DFT results

the gas-phase ion-pair formation e⁻ + AsH2Ph → AsHPh⁺ + H⁻ + e⁻ / r²SCAN-D4//ωB97X-D3(BJ) (remark: not checked against measurements) / thermochemical threshold energy at 0 K: 9.82 eV
appearance of F⁺ from gaseous AlF2 under electron impact (co-products: AlF + 2 e⁻) / PBE0-D3(BJ)//ωB97X-D3(BJ) (remark: not checked against measurements) / thermochemical threshold energy at 0 K: 21.93 eV
the gas-phase dissociative electron attachment e⁻ + Mg(OMe) → Mg + OCH3⁻ / ωB97M-V//ωB97X-D3(BJ) (remark: not checked against measurements) / thermochemical threshold energy at 0 K: 0.76 eV
dissociative ionization channel e⁻ + CF3SF5 → SF4CF3⁺ + F + 2e⁻ (gas phase, cation as an ion–neutral complex), parent molecule: trifluoromethylsulfur pentafluoride / r²SCAN-D4//ωB97X-D3(BJ) (remark: not checked against measurements) / thermochemical threshold energy at 0 K: 11.28 eV
gas-phase negative ion formation via e⁻ + WO2S → WOS⁻ + O / PBE0-D3(BJ)//ωB97X-D3(BJ) (remark: not checked against measurements) / thermochemical threshold energy at 0 K: 3.97 eV
the gas-phase dissociative ionization e⁻ + GaHF2 → GaHF + F⁺ + 2 e⁻ / CCSD(T)//ωB97X-D3(BJ) (remark: not checked against measurements) / thermochemical threshold energy at 0 K: 22.87 eV
gas-phase dissociative ionization e⁻ + Zr(OMe)4(NH3) → Zr(OMe)3(NH3)⁺ + OCH3 + 2 e⁻ / B2GP-PLYP-D3(BJ)//ωB97X-D3(BJ) (remark: not checked against measurements) / thermochemical threshold energy at 0 K: 9.11 eV
the gas-phase dissociative ionization e⁻ + GeOF → GeO⁺ + F + 2 e⁻ / CCSD(T)//ωB97X-D3(BJ) (remark: not checked against measurements) / thermochemical threshold energy at 0 K: 13.53 eV
the gas-phase dissociative ionization e⁻ + MoCpMe(CO) → MoCpMe⁺ + CO + 2 e⁻ / r²SCAN-D4//ωB97X-D3(BJ) (remark: not checked against measurements; a ground state's spin is unsure) / thermochemical threshold energy at 0 K: 8.00 eV
SbF⁺ formation from gas-phase SbOF (e⁻ + SbOF → SbF⁺ + O + 2e⁻) / ωB97M-V//ωB97X-D3(BJ) (remark: not checked against measurements) / thermochemical threshold energy at 0 K: 13.16 eV
the gas-phase dissociative ionization e⁻ + Cu(allyl)2 → Cu(allyl) + allyl⁺ + 2 e⁻ / B2GP-PLYP-D3(BJ)//ωB97X-D3(BJ) (remark: not checked against measurements) / thermochemical threshold energy at 0 K: 9.41 eV
polar dissociation of an isolated ZrH2F molecule to ZrH2⁺ and F⁻ by electron impact / CCSD(T)//ωB97X-D3(BJ) (remark: not checked against measurements) / thermochemical threshold energy at 0 K: 10.63 eV
gas-phase dissociative ionization e⁻ + Mo(EtCp)(CO) → Mo(EtCp)⁺ (rearranged) + CO + 2 e⁻ / B2GP-PLYP-D3(BJ)//ωB97X-D3(BJ) (remark: not checked against measurements; spin-contaminated) / thermochemical threshold energy at 0 K: 8.01 eV
gas-phase ion-pair formation e⁻ + InF3(thf) → InF2(thf)⁺ + F⁻ + e⁻, thf: tetrahydrofuran / B2GP-PLYP-D3(BJ)//ωB97X-D3(BJ) (remark: not checked against measurements) / thermochemical threshold energy at 0 K: 8.58 eV
polar dissociation of an isolated HCOCl molecule to CHCl⁺ and O⁻ by electron impact / r²SCAN-D4//ωB97X-D3(BJ) (remark: not checked against measurements) / thermochemical threshold energy at 0 K: 15.38 eV
gas-phase negative-ion formation process BiO + e⁻ → O + Bi⁻ / PBE0-D3(BJ)//ωB97X-D3(BJ) (remark: not checked against measurements) / thermochemical threshold energy at 0 K: 2.35 eV
the gas-phase dissociative ionization e⁻ + TeO2Cl → TeO2 + Cl⁺ + 2 e⁻ / PBE0-D3(BJ)//ωB97X-D3(BJ) (remark: not checked against measurements) / thermochemical threshold energy at 0 K: 14.38 eV
appearance of I⁺ from gaseous CCl2I under electron impact (co-products: CCl2 + 2 e⁻) / B2GP-PLYP-D3(BJ)//ωB97X-D3(BJ) (remark: not checked against measurements) / thermochemical threshold energy at 0 K: 11.97 eV
gas-phase negative ion formation via e⁻ + BF2(NH2) → BF(NH2)⁻ + F / CCSD(T)//ωB97X-D3(BJ) (remark: not checked against measurements) / thermochemical threshold energy at 0 K: 6.84 eV
dissociative ionization of gaseous Ga(OH) by electron impact yielding Ga⁺ + OH + 2 e⁻ / r²SCAN-D4//ωB97X-D3(BJ) (remark: not checked against measurements) / thermochemical threshold energy at 0 K: 10.78 eV
appearance of Cl⁺ from gaseous ZrCl2Br under electron impact (co-products: ZrClBr + 2 e⁻) / CCSD(T)//ωB97X-D3(BJ) (remark: not checked against measurements) / thermochemical threshold energy at 0 K: 18.17 eV
dissociative attachment process e + AlBr2I → Br⁻ + AlBrI in the gas phase / CCSD(T)//ωB97X-D3(BJ) (remark: not checked against measurements) / thermochemical threshold energy at 0 K: 0.90 eV
the gas-phase dissociative electron attachment e⁻ + AlH3(NMe3) → AlH2(NMe3)⁻ + H / CCSD(T)//ωB97X-D3(BJ) (remark: not checked against measurements) / thermochemical threshold energy at 0 K: 3.51 eV
the gas-phase dissociative ionization e⁻ + CFClBr → CClBr⁺ + F + 2 e⁻ / CCSD(T)//ωB97X-D3(BJ) (remark: not checked against measurements) / thermochemical threshold energy at 0 K: 13.12 eV